{"formula": "scandium zirconium nitride Sc₃ZrN₃", "sg": "I4̄3m", "case": "neutral vacancy on the N sublattice, N-rich", "xc": "r²SCAN", "E_form [eV]": 4.75}
{"formula": "manganese uranium nitride MnU₄N₈", "sg": "I4/mmm", "case": "neutral vacancy on the N sublattice, N-rich", "xc": "r²SCAN", "E_form [eV]": 0.89}
{"formula": "Sr₈MgAl₃Nb₄O₂₄", "sg": "Pm3̄m", "case": "neutral vacancy on the O sublattice, O-rich", "xc": "r²SCAN", "E_form [eV]": 0.19}
{"formula": "lithium bismuth selenide Li₇BiSe₂", "sg": "C2/m", "case": "neutral vacancy on the Se sublattice, Se-rich", "xc": "r²SCAN", "E_form [eV]": 4.78}
{"formula": "intermetallic Ba₂AgIn₃", "sg": "Cm", "case": "neutral vacancy on the In sublattice, In-rich", "xc": "r²SCAN", "E_form [eV]": 1.20}
{"formula": "CaYPS", "sg": "Pmmn", "case": "neutral vacancy on the S sublattice, S-rich", "xc": "r²SCAN", "E_form [eV]": 4.84}
{"formula": "AgMg19Ge20N40", "sg": "P1", "case": "neutral N vacancy, N-rich", "xc": "r²SCAN", "E_form [eV]": 0.24}
{"formula": "potassium bismuth sulfide KBiS₂", "sg": "R3̄m", "case": "neutral vacancy on the Bi sublattice, Bi-rich", "xc": "r2SCAN+rVV10", "E_form [eV]": 4.01}
{"formula": "RuBO₃", "sg": "R3̄c", "case": "neutral vacancy on the O sublattice, O-rich", "xc": "r²SCAN", "E_form [eV]": 5.65}
{"formula": "SnGe₂Si", "sg": "Pc", "case": "neutral vacancy on the Sn sublattice, Sn-rich", "xc": "r²SCAN", "E_form [eV]": 3.17}
{"formula": "Ag₂CdGeSe₄", "sg": "P4̄2m", "case": "neutral vacancy on the Ge sublattice, Ge-rich", "xc": "r2SCAN+rVV10", "E_form [eV]": 3.25}
{"formula": "CuZn₇Ge₈N₁₆", "sg": "P1", "case": "neutral vacancy on the N sublattice, N-rich", "xc": "r²SCAN", "E_form [eV]": 1.25}
{"formula": "delafossite LuAgO₂", "case": "neutral vacancy on the O sublattice, O-rich", "xc": "r²SCAN", "E_form [eV]": 4.68}
{"formula": "YSiTe₃", "sg": "P3̄1m", "case": "neutral vacancy on the Te sublattice, Te-rich", "xc": "HSE06+D3", "E_form [eV]": 2.71}